{"formula": "Ag3K3As2", "sg": "R-3m", "case": "K_i, in the growth that favours it most", "xc": "r2SCAN+rVV10 with HSE06 band edges", "formation energy with Fermi level at valence band top (charge +1) [eV]": 0.71, "formation energy with Fermi level at valence band top (charge 0) [eV]": 2.32}
{"formula": "SrBaAs", "sg": "P3m1", "xc": "r2SCAN+rVV10", "theoretical band gap [eV]": 0.00}
{"formula": "ordered In0.5Al0.5P", "sg": "P-4m2", "case": "P_Al", "xc": "r2SCAN with HSE06 band edges", "transition level above valence band (+2/+1) [eV]": 1.00, "transition level below conduction band (+2/+1) [eV]": 1.27, "transition level above valence band (+1/0) [eV]": 1.27, "transition level below conduction band (+1/0) [eV]": 1.00, "transition level above valence band (0/-1) [eV]": 1.82, "transition level below conduction band (0/-1) [eV]": 0.45}
{"formula": "rhombohedral perovskite AlLaO3", "case": "V_Al-H_i pair", "xc": "r²SCAN", "remark": "the host may rearrange around v_Al–H_i(+1)", "binding energy (positive if they attract) (v_Al(0) + H_i(+1) → v_Al–H_i(+1)) [eV]": 1.90}
{"formula": "Zr2ON2", "sg": "P1", "case": "V_N, site 1a at 0.49 0.8 0.52", "xc": "DD-RSH-CAM", "remark": "further charges may be stable", "transition level above valence band (+3/+2) [eV]": 1.75, "transition level below conduction band (+3/+2) [eV]": 1.19, "transition level above valence band (+2/+1) [eV]": 2.19, "transition level below conduction band (+2/+1) [eV]": 0.75}
{"formula": "ordered CdTe0.5Se0.5", "sg": "I-42d", "case": "V_Te", "xc": "DD-RSH-CAM", "remark": "further charges may be stable", "transition level above valence band (+2/0) [eV]": 1.32, "transition level below conduction band (+2/0) [eV]": 0.57}
{"formula": "ordered NiGe0.125Si0.875", "sg": "P-1", "case": "isolated P solute atom", "xc": "r²SCAN", "remark": "it replaces Ge; with a chemical potential of 0.0 eV for the replaced atom", "heat of solution from its element [eV]": -0.34}
{"formula": "baddeleyite (ZrO2)", "case": "Ba_Zr", "xc": "HSE06", "remark": "the host may rearrange around Ba_Zr(+1); a lower state of Ba_Zr(+1) may be missing; the host may rearrange around Ba_Zr(0)", "transition level above valence band (+1/0) [eV]": 0.70, "transition level below conduction band (+1/0) [eV]": 4.51}
{"formula": "CdTe", "case": "O migration by the interstitial mechanism, zinc-blende, charge 0", "xc": "CCSD(T) embedded in RPA+", "remark": "this method missed its lab check", "migration barrier (in all three dimensions) [eV]": 1.02}
{"formula": "MgBa4Si2N6", "sg": "Fddd", "case": "K_Ba, site 16g at 0.12 0.12 0.47", "xc": "r2SCAN with HSE06 band edges", "remark": "further charges may be stable", "unpaired electrons (charge 0)": 1, "unpaired electrons (charge -1)": 0.00}
{"formula": "L21 ZnNi2Ge", "case": "V_Zn^{0}, Zn-rich", "xc": "r²SCAN", "remark": "ends as Ni on Zn's site beside a vacancy of Ni", "unrelaxed formation energy [eV]": 0.72, "change of net moment [μB]": 0.0}
{"formula": "Hg2Ge2AsP3(100) surface", "sg": "C2", "case": "half a layer of P termination above HgGe", "xc": "r²SCAN", "tensile surface stress averaged over directions [N/m]": 1.1}
{"formula": "AgBSe2", "sg": "I-42d", "case": "interstitial H, in the growth that favours it most", "xc": "r2SCAN with HSE06 band edges", "formation energy with Fermi level in mid gap [eV]": 1.00}
{"formula": "IrAs3", "sg": "Im-3", "case": "S on As's site, in the growth that favours it most", "xc": "r2SCAN with HSE06 band edges", "formation energy with Fermi level at valence band top (charge +1) [eV]": 0.96, "formation energy with Fermi level at valence band top (charge 0) [eV]": 0.94, "formation energy with Fermi level at valence band top (charge -1) [eV]": 1.02}
{"formula": "hexagonal La2O3", "sg": "P-3m1", "case": "F_O-V_La pair", "xc": "r²SCAN", "remark": "the host may rearrange around F_O–v_La(+1); the host may rearrange around F_O–v_La(0); F_O–v_La can rearrange into a lower defect", "transition level above valence band (+1/0) [eV]": 0.33}
{"formula": "PdTe2", "sg": "P-3m1", "case": "Pd–Te antisite pair, charge: 0", "xc": "r2SCAN+rVV10", "energy to exchange two nearby atoms [eV]": 1.72}